1. amorphous indium zinc oxide with an atomic In:Zn ratio of 1:1, In atom (bonded to 6 O at 2.12 to 2.55 Å), defect-free, quenched sample 4: HSE06 on r2SCAN geometries (remark: such values missed their lab check, which had only other elements; a learned potential made the glass) indium-115 quadrupolar coupling C_Q -174 MHz
2. amorphous In-Ga-Zn-O (In:Ga:Zn = 2:1:1), In atom (bonded to 5 O; 3.82 Å from the defect) at an O vacancy holding one H (charge +1; as H on metal; the missing O was bonded to 3 In and 1 Zn; nearest metals Zn at 1.9 Å, In at 2.2 Å, In at 2.4 Å, In at 2.6 Å and In at 3.5 Å): LAK on r2SCAN geometries (remark: such values missed their lab check, which had only other elements; a learned potential made the glass) indium-115 quadrupolar coupling C_Q -178 MHz
3. a-InGaZnO4 cooled at a rate of 270 × 10¹² K/s, In atom (bonded to 6 O at 2.08 to 2.31 Å), defect-free, quenched sample 8: r2SCAN with semicore states (remark: such values missed their lab check, which had only other elements; a learned potential made the glass) indium-115 quadrupolar coupling C_Q -152 MHz
4. amorphous In-Ga-Zn-O (In:Ga:Zn = 10:1:1), In atom (bonded to 6 O at 2.10 to 2.41 Å), defect-free, quenched sample 3: LAK on r2SCAN geometries (remark: such values missed their lab check, which had only other elements; a learned potential made the glass) indium-115 quadrupolar coupling C_Q 233 MHz
5. amorphous In2O3, In atom (bonded to 5 O at 2.05 to 2.28 Å), defect-free, quenched sample 2: r2SCAN meta-GGA (remark: such values missed their lab check, which had only other elements; a learned potential made the glass) indium-115 quadrupolar coupling C_Q -145 MHz, quadrupolar asymmetry parameter η_Q 0.65
6. amorphous In-Ga-Zn-O (In:Ga:Zn = 1:1:2), In atom (bonded to 6 O at 2.11 to 2.27 Å), defect-free, quenched sample 4: HSE06 on r2SCAN geometries (remark: such values missed their lab check, which had only other elements; a learned potential made the glass) indium-115 quadrupolar coupling C_Q -182 MHz
7. amorphous In-Ga-Zn oxide (In:Ga:Zn = 5:1:6), In atom (neighbours O at 2.13, 2.18, 2.24, 2.27 and 2.27 Å; H at 1.84 Å; nearest metal Zn at 2.85 Å; 1.84 Å from the defect) at interstitial H (charge -1; as H on metal; nearest metals In at 1.8 Å, Zn at 2.2 Å, Zn at 2.5 Å, Zn at 3.2 Å and In at 3.3 Å): r2SCAN meta-GGA (remark: such values missed their lab check, which had only other elements; a learned potential made the glass; usually not the lowest form at this charge) indium-115 quadrupolar coupling C_Q -250 MHz, quadrupolar asymmetry parameter η_Q 0.49
8. amorphous In-Ga-Zn-O (In:Ga:Zn = 3:1:1), In atom (bonded to 6 O at 2.12 to 2.33 Å), defect-free, quenched sample 1: LAK on r2SCAN geometries (remark: such values missed their lab check, which had only other elements; a learned potential made the glass) indium-115 quadrupolar coupling C_Q 118 MHz
9. amorphous indium gallium oxide with an atomic In:Ga ratio of 1:1, In atom (bonded to 5 O; 3.72 Å from the defect) at interstitial H (charge -1; as H on metal; nearest metals Ga at 1.7 Å, In at 2.0 Å, Ga at 2.7 Å, In at 3.3 Å and In at 3.3 Å): HSE06 on r2SCAN geometries (remark: such values missed their lab check, which had only other elements; a learned potential made the glass; usually not the lowest form at this charge) indium-115 quadrupolar coupling C_Q 257 MHz
10. amorphous In-Zn oxide (In:Zn = 2:1), In atom (with a share of the trapped electrons; neighbours O at 2.04, 2.18 and 2.31 Å; nearest metal In at 2.71 Å; 3.06 Å from the defect) at interstitial H (charge -1; as a hydroxyl; nearest metals Zn at 2.2 Å, In at 2.6 Å, Zn at 2.9 Å, In at 3.1 Å and In at 3.1 Å): r2SCAN meta-GGA (remark: such values missed their lab check, which had only other elements; a learned potential made the glass; the structure isn't a minimum in HSE06; it may ionize in a larger cell; metals trap two of the electrons, and in HSE06 such forms are almost never as stable as charge +1; includes a lasting rearrangement of the glass) indium-115 quadrupolar coupling C_Q -431 MHz, quadrupolar asymmetry parameter η_Q 0.65
11. amorphous In-Ga-Zn-O (In:Ga:Zn = 1:3:2), In atom (bonded to 5 O; 3.86 Å from the defect) at an O vacancy holding two H (charge +2; as one H on metal and a hydroxyl; the missing O was bonded to 2 Ga and 1 Zn; nearest metals Ga at 1.7 Å, Zn at 1.9 Å, Ga at 2.5 Å, Ga at 3.1 Å and In at 3.5 Å): LAK on r2SCAN geometries (remark: such values missed their lab check, which had only other elements; a learned potential made the glass) indium-115 quadrupolar coupling C_Q 385 MHz
12. amorphous In-Zn oxide (In:Zn = 5:1), In atom (bonded to 5 O at 2.04 to 2.35 Å), defect-free, quenched sample 2: r2SCAN with semicore states (remark: such values missed their lab check, which had only other elements; a learned potential made the glass) indium-115 quadrupolar coupling C_Q 288 MHz
13. amorphous indium gallium oxide with an atomic In:Ga ratio of 1:2, In atom (bonded to 5 O and 1 H; to 6 O without the defect; 1.87 Å from the defect) at interstitial H (charge -1; as H on metal; nearest metals Ga at 1.8 Å, In at 1.9 Å, In at 2.7 Å, Ga at 2.9 Å and Ga at 3.4 Å): HSE06 on r2SCAN geometries (remark: such values missed their lab check, which had only other elements; a learned potential made the glass; usually not the lowest form at this charge) indium-115 quadrupolar coupling C_Q -141 MHz
14. amorphous In-Ga oxide (In:Ga = 3:1), In atom (bonded to 4 O; to 5 O without the defect; 2.02 Å from the defect) at an O vacancy (charge 0; the missing O was bonded to 2 In and 1 Ga; nearest metals Ga at 1.6 Å, In at 2.0 Å, In at 2.2 Å, Ga at 3.0 Å and In at 3.5 Å): LAK on r2SCAN geometries (remark: such values missed their lab check, which had only other elements; a learned potential made the glass) indium-115 quadrupolar coupling C_Q 115 MHz
15. amorphous In-Ga-Zn-O (In:Ga:Zn = 5:1:3), In atom (with a share of the trapped electrons; neighbours O at 2.15, 2.26, 2.29, 2.38 and 2.65 Å; nearest metal In at 3.04 Å; 4.92 Å from the defect) at an O vacancy holding one H (charge -1; as H on metal; the missing O was bonded to 3 In and 1 Zn; nearest metals In at 1.7 Å, Zn at 2.1 Å, In at 2.5 Å, In at 2.6 Å and In at 3.4 Å): r2SCAN meta-GGA (remark: such values missed their lab check, which had only other elements; a learned potential made the glass; it may ionize in a larger cell; metals trap two of the electrons, and in HSE06 such forms are almost never as stable as charge +1) indium-115 quadrupolar coupling C_Q -198 MHz, quadrupolar asymmetry parameter η_Q 0.82
16. amorphous In-Ga-Zn-O (In:Ga:Zn = 4:2:3), In atom (bonded to 5 O; 3.62 Å from the defect) at interstitial H (charge +1; as a hydroxyl; nearest metals Zn at 2.5 Å, In at 2.6 Å, Ga at 2.6 Å, In at 3.3 Å and Ga at 3.4 Å): r2SCAN meta-GGA (remark: such values missed their lab check, which had only other elements; a learned potential made the glass; includes a lasting rearrangement of the glass) indium-115 quadrupolar coupling C_Q 179 MHz, quadrupolar asymmetry parameter η_Q 0.40
17. amorphous In-Ga-Zn-O (In:Ga:Zn = 2:1:2), In atom (bonded to 6 O; 3.60 Å from the defect) at an O vacancy holding one H (charge -1; as H on metal; the missing O was bonded to 1 In, 1 Ga and 1 Zn; nearest metals Ga at 1.8 Å, Zn at 2.0 Å, In at 2.5 Å, Zn at 3.0 Å and Zn at 3.3 Å): LAK on r2SCAN geometries (remark: such values missed their lab check, which had only other elements; a learned potential made the glass; it may ionize in a larger cell; metals trap two of the electrons, and in HSE06 such forms are almost never as stable as charge +1; includes a lasting rearrangement of the glass) indium-115 quadrupolar coupling C_Q -152 MHz
18. amorphous In-Ga-Zn-O (In:Ga:Zn = 4:1:1), In atom (bonded to 5 O; 3.19 Å from the defect) at an O vacancy (charge 0; the missing O was bonded to 2 In and 1 Ga; nearest metals In at 1.6 Å, In at 1.8 Å, Ga at 2.8 Å, In at 3.2 Å and In at 3.9 Å): HSE06 on r2SCAN geometries (remark: such values missed their lab check, which had only other elements; a learned potential made the glass; includes a lasting rearrangement of the glass) indium-115 quadrupolar coupling C_Q 168 MHz
19. amorphous indium zinc oxide with an atomic In:Zn ratio of 1:3, In atom (bonded to 5 O; 2.58 Å from the defect) at interstitial H (charge +1; as a hydroxyl; nearest metals Zn at 2.5 Å, In at 2.6 Å, Zn at 2.6 Å, Zn at 2.6 Å and Zn at 2.6 Å): LAK on r2SCAN geometries (remark: such values missed their lab check, which had only other elements; a learned potential made the glass) indium-115 quadrupolar coupling C_Q 276 MHz
20. amorphous In-Ga-Zn-O (In:Ga:Zn = 3:1:2), In atom (bonded to 5 O; to 6 O without the defect; 2.63 Å from the defect) at an O vacancy (charge 0; the missing O was bonded to 1 In, 1 Ga and 2 Zn; nearest metals Ga at 1.7 Å, Zn at 1.8 Å, Zn at 1.9 Å, In at 2.6 Å and Ga at 3.3 Å): r2SCAN meta-GGA (remark: such values missed their lab check, which had only other elements; a learned potential made the glass) indium-115 quadrupolar coupling C_Q 214 MHz, quadrupolar asymmetry parameter η_Q 0.21
21. amorphous In-Ga-Zn-O (In:Ga:Zn = 2:2:1), In atom (neighbours O at 2.01, 2.10, 2.14, 2.21, 2.39 and 2.51 Å; nearest metal Ga at 2.96 Å; 2.54 Å from the defect) at interstitial H (charge +1; as a hydroxyl; nearest metals Zn at 2.3 Å, In at 2.5 Å, Zn at 2.6 Å, In at 2.6 Å and In at 2.8 Å): r2SCAN meta-GGA (remark: such values missed their lab check, which had only other elements; a learned potential made the glass) indium-115 quadrupolar coupling C_Q 328 MHz, quadrupolar asymmetry parameter η_Q 0.70
22. amorphous indium zinc oxide with an atomic In:Zn ratio of 1:2, In atom (bonded to 5 O; 3.84 Å from the defect) at an O vacancy holding one H (charge +1; as H on metal; the missing O was bonded to 3 In and 1 Zn; nearest metals Zn at 2.1 Å, In at 2.1 Å, In at 2.6 Å, In at 3.1 Å and In at 3.2 Å): LAK on r2SCAN geometries (remark: such values missed their lab check, which had only other elements; a learned potential made the glass; the sign means little, as η is near 1) indium-115 quadrupolar coupling C_Q -171 MHz
23. amorphous In-Ga-Zn-O (In:Ga:Zn = 1:1:4), In atom (bonded to 6 O at 2.08 to 2.36 Å), defect-free, quenched sample 4: HSE06 on r2SCAN geometries (remark: such values missed their lab check, which had only other elements; a learned potential made the glass; the sign means little, as η is near 1) indium-115 quadrupolar coupling C_Q -255 MHz
24. amorphous In-Ga-Zn-O (In:Ga:Zn = 2:3:1), In atom (bonded to 6 O; 2.52 Å from the defect) at an O vacancy (charge +2; the missing O was bonded to 2 In, 1 Ga and 1 Zn; nearest metals Ga at 1.7 Å, Zn at 2.1 Å, In at 2.4 Å, In at 2.5 Å and In at 3.5 Å): r2SCAN meta-GGA (remark: such values missed their lab check, which had only other elements; a learned potential made the glass; includes a lasting rearrangement of the glass) indium-115 quadrupolar coupling C_Q 116 MHz, quadrupolar asymmetry parameter η_Q 0.68